Calculated properties

| Formula | System | Functional | Remark | Result |
|---|---|---|---|---|
| nonpolar orthorhombic Pbcn polymorph of HfO2 at cation fractions of 3.12% La and 3.12% V | zero external stress, random alloy modelled by one Hf30LaVO64 SQS | r²SCAN+rVV10 | - | effective coordination number of La 6.1; mean bond length of La 2.363 Å; effective coordination number of Hf 5.8; mean bond length of Hf 2.079 Å; effective coordination number of V 4.8; mean bond length of V 1.842 Å |
| tetragonal (P42/nmc) phase of HfO2 doped with La on 6.25% of cation sites, with 1.56% of the O sites vacant for charge compensation | film constrained in plane to the (111) net of the polar phase, biaxially strained by +3%, own lowest-energy orientation, alloy modeled by one Hf30La2O63 SQS | r²SCAN+rVV10 | the tetragonal cell is distorted, and is tetragonal only on average | effective coordination number of La 7.6; mean bond length of La 2.433 Å; effective coordination number of Hf 6.4; mean bond length of Hf 2.126 Å; effective coordination number of O 3.2; mean bond length of O 2.136 Å |
| antipolar o-Hf0.5Zr0.5O2 (Pbca) containing 3.12% La and 3.12% Gd on a cation basis plus compensating V_O on 1.56% of the O sublattice | zero external stress, random alloy modelled by one Hf15Zr15LaGdO63 SQS | r²SCAN+rVV10 | - | effective coordination number of La 6.3; mean bond length of La 2.402 Å; effective coordination number of Hf 6.7; mean bond length of Hf 2.129 Å; effective coordination number of Zr 6.7; mean bond length of Zr 2.149 Å |
| lanthanum and vanadium co-doped ZrO2, antipolar orthorhombic phase (Pbca), at 9.38% and 9.38% of cation sites, respectively | zero external stress, random alloy modelled by one Zr26La3V3O64 SQS | r²SCAN+rVV10 | - | effective coordination number of La 6.9; mean bond length of La 2.393 Å; effective coordination number of Zr 6.6; mean bond length of Zr 2.147 Å; effective coordination number of V 4.2; mean bond length of V 1.817 Å |